{"formula": "Rb2SnF2Cl4", "sg": "C2/m", "case": "lattice parameters set to Rb2GeF2Cl4 values", "xc": "r2SCAN0", "computed Eg [eV]": 6.0}
{"formula": "Zn3Sc2O6", "sg": "R3m", "xc": "GGA-PBEsol", "computed Eg [eV]": 2.0}